Q: What does PBEsol give for MgAl2GeO6 in R3, No. 146?
A: The elastic constant C13 is 104.7 GPa, the elastic constant C33 is 387.5 GPa, the elastic constant C44 is 115.0 GPa, the Poisson's ratio (Hill average) is 0.253, the longitudinal speed of sound in a polycrystal is 9.161 km/s and the transverse speed of sound in a polycrystal is 5.269 km/s.

Task: estimate the r2SCAN+rVV10 result for Hf3NbC2N2 in P-6m2 (on the lattice of Hf3ZrC2N2).
Answer: density of states within about 0.2 eV of the Fermi level 0.233 states/eV per atom

Task: estimate the PET-OMat-S (machine-learned potential) result for LaMnAsO6 in P312, No. 149.
Answer: shear modulus (Hill average) 55.05 GPa, Young's modulus (Hill average) 146.6 GPa, elastic constant C11 259.6 GPa, elastic constant C12 118.7 GPa, elastic constant C13 90.80 GPa and elastic constant C33 200.5 GPa

Task: estimate the r2SCAN result for LN-type zinc metastannate (+2.25% uniaxial strain along [0001], other dimensions held).
Answer: energy relative to the unstrained cell 4.747 meV/atom and uniaxial stress, positive in tension 5.945 GPa

Task: estimate the PBEsol result for Al3GaC2O2 in Fmm2, No. 42 (-1.6% uniaxial strain along [010]) (remark: doubtful).
Answer: static dielectric constant 12

Task: estimate the optPBE-vdW result for Mg2In in Immm, No. 71.
Answer: volume 23 Å³ per atom

Q: What does PET-OMAD-S (machine-learned potential) give for Na2ZnSiS4 in I-4, No. 82?
A: The volume is 22 Å³ per atom.

Task: estimate the PBEsol result for Ca2Ag3Au3Ga4 in Imm2, No. 44.
Answer: density of states within about 0.4 eV of the Fermi level 0.342 states/eV per atom, shear modulus (Hill average) 35.15 GPa, Young's modulus (Hill average) 93.06 GPa, highest zone-centre vibration of the computed cell 232.0 cm⁻¹, energy of mixing from CaAg3Ga2 and CaAu3Ga2 in the Cmmm structure -19.89 meV/atom and Poisson's ratio (Hill average) 0.324

Q: What does r2SCAN give for K2HfF4BrCl in Cm, No. 8?
A: The formation energy is -3.2 eV per atom.

Task: estimate the MACE-MPA-0 (machine-learned potential) result for KGaGeS4 in I-4, No. 82.
Answer: shear modulus (Hill average) 13.54 GPa, Young's modulus (Hill average) 33.90 GPa, elastic constant C11 46.88 GPa, elastic constant C12 11.13 GPa, elastic constant C13 14.72 GPa and elastic constant C33 32.18 GPa

Q: What does PBEsol give for NaInH4 in Cmcm, No. 63?
A: The bulk modulus is 14 GPa.

Task: estimate the HSE06 result for Ta4TiVN6 in P-6, No. 174.
Answer: theoretical band gap 0.0 eV

Task: estimate the PBEsol result for CdZn5S6 in R3m.
Answer: formation energy -0.8 eV per atom

Task: estimate the PBEsol result for FeZn in Pm-3m (remark: doubtful: the cell is unstable against strain in DFT).
Answer: elastic constant C11 65.50 GPa, elastic constant C12 149.7 GPa and elastic constant C44 116.3 GPa

Task: estimate the PET-MAD-S 1.6 (machine-learned potential) result for Rb2ZrClI4Br in I4mm, No. 107.
Answer: volume 40 Å³ per atom

Q: What does HISS give for MoRu3Si4 in R3, No. 146?
A: The volume is 13 Å³ per atom.

Task: estimate the evGW0@r2SCAN result for BaSi2 in P4332 (+0.5% uniaxial strain along [001]) (remark: doubtful).
Answer: theoretical band gap 0.3 eV
In the lab, unstrained BaSi2 (phase not stated) shows a band gap of 1.3 eV (indirect, approximate).

Q: What does optB86b-vdW give for V3Al in Pm-3n (+1.5% uniaxial strain along [110])?
A: The volume is 14 Å³ per atom.

Task: estimate the MS-PBEl result for Ta4WNb in P4/mmm, No. 123.
Answer: density of states within about 0.2 eV of the Fermi level 1.137 states/eV per atom

Task: estimate the LC-ωPBE result for LaTeI in P4/nmm, No. 129.
Answer: theoretical band gap 5.6 eV

Q: What does PBEsol give for Ta2Si3C5 in P3m1, No. 156 (-1.5% uniaxial strain along [0001])?
A: The lowest optical phonon at the zone centre (negative if imaginary) is 58.69 cm⁻¹.

Task: estimate the SCAN result for Cu3N (copper nitride) in Pm-3m, No. 221 (remark: doubtful: it includes the strain energy of another functional's geometry).
Answer: formation energy 0.3 eV per atom
Measurements on it find a formation enthalpy of 74.4 kJ/mol (D0_9, 298.15 K).

Task: estimate the PET-MAD-S 1.6 (machine-learned potential) result for Hf2Nb4CN5 in P3m1, No. 156.
Answer: shear modulus (Hill average) 113.3 GPa, Young's modulus (Hill average) 294.0 GPa, elastic constant C11 384.1 GPa, elastic constant C12 150.6 GPa, elastic constant C13 187.7 GPa and elastic constant C33 355.8 GPa

Task: estimate the LDA result for LaInSiGe in P3m1.
Answer: volume 23 Å³ per atom